DFT results

Formula  Symmetry  Case  Theory  Remark  Ionization potential [eV]  measured
ordered MoS₁.₅Se₀.₅  C2/m  freestanding sheet, number of layers: 1  r2SCAN  doubtful  5.76  -
CdO  -  (001) thin film, approx. thickness 12 Å, Mg instead of the outermost Cd  PBEsol  -  4.94  -
ordered InAs₀.₅Sb₀.₅ (112̄0)  P3m1  film thickness 4.4 Å  RPBE  -  5.02  -
orthorhombic MgSiN₂ (100)  Pna2₁  film thickness 10.6 Å  PBEsol  -  4.84  -
Al₃P₂As  -  (100) thin film, film thickness ~8 Å, {110}-oriented with respect to the parent cubic axes, N in place of the outermost As  PBE  -  5.26  -
WSeTe  P6₃mc  freestanding sheet, number of layers: 2  rev-vdW-DF2  doubtful  5.53  -
wurtzite InSb (101̄0)  -  film thickness 12.1 Å  HSE06  -  4.90  InSb (F-43m): ionisation energy 4.8 eV (photoemission threshold)
corundum-type In2O3  R-3c  (0001) surface, 4.9 Å film  PBE  -  5.59  In2O3 (Ia-3): ionisation energy 8.15 eV
Cd₂SnO₄  -  (010) thin film, ~10 Å thick  PBE  -  5.76  -
ordered Hg₀.₅Zn₀.₅Se (112̄0)  P3m1  film thickness 8.3 Å  PW91  -  5.67  -
Ga₃PAs₂ (101̄0)  P6₃mc  film thickness 10.2 Å  PBEsol  -  4.94  -
Li2ClF  P4/mmm  (110) surface, 7.2 Å film  PBEsol  doubtful: the cells may differ in a second way, such as a distortion that only some of them made, so their differences needn't come from the stated change  7.34  -
wurtzite InN (112̄0)  P6₃mc  film thickness 3.5 Å  PBEsol  -  5.54  -
GaTe  R3m  freestanding sheet, number of layers: 2  HSE06@PBE  doubtful  5.13  GaTe (C2/m): ionisation energy 4.95 eV
rock-salt AgCl  Fm-3m  (001) surface, 8.4 Å film  HSE06@PBE  -  6.73  AgCl (Fm-3m): ionisation energy 6 eV (photoemission threshold)
Al2NP  P3m1  (11-20) surface, 6.9 Å film  PBEsol+D3  -  5.31  -
β-GaAlO3  C2/m  (001) surface, 5.6 Å film  PBE  -  7.05  -
SnBiSbS₄  -  neutral S monovacancy (next to 3 Bi) in a sheet, 28 atoms/cell  LDA  doubtful  5.52  -
MgNb₂O₆ (100)  P4̄2₁m  film thickness 7.1 Å  PBEsol  -  7.56  -
CuGaO₂ (100)  Pna2₁  film thickness 8.0 Å  PBEsol  -  5.25  -
ordered Ga₀.₅Al₀.₅As₀.₅Sb₀.₅ (112̄0)  P3m1  film thickness 6.3 Å  HSE06  -  5.49  -
Li₂O (111)  Fm3̄m  film thickness 16.0 Å  HSE06@PBE  -  5.22  -
ordered PtS₀.₅Se₁.₅  Pm  freestanding sheet, number of layers: 1  r2SCAN+rVV10  doubtful  6.26  -
Na₂ZnGeO₄ (110)  C222₁  film thickness 10.9 Å  PBEsol+D3  -  5.50  -
BeZnO2  P3m1  (11-20) surface, 7.4 Å film  LDA  -  6.39  -
In4GaSb5  R3m  (11-20) surface, 4.6 Å film  r2SCAN  -  5.05  -
BaMgSi (100)  P4/nmm  film thickness 6.9 Å  r2SCAN  -  3.14  -
NaGe₂N₃ (110)  Cmc2₁  film thickness 10.1 Å  PBE  -  4.67  -
GeP  C2/m  freestanding sheet, number of layers: 2  PBE+D3(BJ)  -  4.92  -
Na₃AsSe₄ (100)  P4̄2₁c  film thickness 14.8 Å  PBE  -  5.53  -
ordered Cd₀.₅Hg₀.₅S (112̄0)  P3m1  film thickness 6.3 Å  PBE  -  5.97  -
ordered MgBr₀.₅Cl₁.₅  C2/m  freestanding sheet, number of layers: 1  HSE06  -  8.77  -